alpha-Na2Si2O5 by hybrid DFT (HSE06) => computed energy gap 6.37 eV
Fe3Ni3Pt2 [Pmmm], (112) face by DFT (r2SCAN) => vacuum work function 5.00 eV